Task: estimate the rev-vdW-DF2 result for gaseous Sn(C7H11N2)2 (C7H11N2 has SMILES CN(C)Cc1ccc[n-]1) (from the crystal with space group P21/c, 4 formula units per primitive cell).
Answer: lowest harmonic wavenumber 28 cm-1